Q: What does vdW-DF-C09 give for ordered Sn$_{0.5}$Ge$_{0.5}$ (space group P6$_{3}$/mmc, No. 194)?
A: The calculated band gap is 0.00 eV.

Task: estimate the DFT (LDA) result for BiPt (space group Pm$\bar{3}$m, No. 221) (remark: doubtful: it includes the strain energy of another functional's geometry).
Answer: energy relative to the P63/mmc structure 254.4 meV/atom

Task: estimate the DFT-PBEsol result for ordered Mg$_{0.125}$Cd$_{0.5}$Zn$_{0.375}$O (space group Pm, No. 6).
Answer: calculated smallest direct gap 0.225 eV

Task: estimate the GFN1-xTB (tight binding) result for alpha-N$_{4}$Si$_{3}$ (space group P31c, No. 159) (biaxial ε$_{∥}$ = -2%, (0001) plane).
Answer: energy relative to the unstrained cell 10.12 meV/atom and mean in-plane stress, positive in tension -7.140 GPa

Task: estimate the DFT-PBEsol result for CNNb$_{2}$ (space group R$\bar{3}$m, No. 166) (biaxial ε$_{∥}$ = -1.5%, (0001) plane).
Answer: lattice constant a 3.074 Å, lattice constant c 62.10 Å, density 8.305 g/cm³, mean distance to the nearest neighbour 2.184 Å, shortest distance from C to its first shell of neighbours 2.179 Å and longest distance from C to its first shell of neighbours 2.214 Å

Task: estimate the DFT-PBEsol result for double perovskite Br$_{6}$Cs$_{2}$CuIn (at 1.5 gigapascals).
Answer: volume 29.1 Å³/atom

Task: estimate the DFT-PBE result for CaCuV4O12 (space group P-1) (+0.75% biaxial strain in the (001) plane) (remark: doubtful).
Answer: hole mass (harmonic mean over directions) 3.863 m_e

Task: estimate the GLLB-SC result for 8H-SZn (biaxial ε$_{∥}$ = +1%, (0001) plane).
Answer: mean electron effective mass 0.20 m_e
When unstrained SZn (hexagonal (C6v)) is measured, the electron mass is 0.28 m_e (single crystal).